Computed values

[transition-state theory with Eckart tunneling on ωB97M-V//ωB97X-D3(BJ)] gas-phase reaction SiH3N(CH3)2 + H2O2 → SiH2(N(CH3)2)(OOH) + H2 (remark: this method missed its lab check on rates): log10 rate constant (cm3 molecule-1 s-1, 100 °C, high-P limit) = -32.2, log10 rate constant (cm3 molecule-1 s-1, 200 °C, high-P limit) = -28.6, log10 rate constant (cm3 molecule-1 s-1, 300 °C, high-P limit) = -26.1, log10 rate constant (cm3 molecule-1 s-1, 400 °C, high-P limit) = -24.3
[harmonic transition-state theory on optB88-vdW//rev-vdW-DF2] the reaction Mo(C6H6)(CO)3* → Mo(C6H6)(CO)2* + CO* on Mo(110) precovered with 11.4 H per nm², 1.75 nm² cell (remark: the same calculation in rev-vdW-DF2 missed its lab check on clean surfaces' barriers; the barrier may be too high, as the path starts above the reactants' lowest state; only an estimate, as no saddle converged; may be too fast, as any rise to the separated fragments isn't counted): log10 of the rate constant of the forward reaction in s⁻¹ at 200 °C = 4.5, log10 of the rate constant of the forward reaction in s⁻¹ at 300 °C = 6.0, log10 of the rate constant of the forward reaction in s⁻¹ at 400 °C = 7.1, log10 γ (reaction probability per gas-phase collision with the surface, no blocking by the layer, 300 °C) = 0.0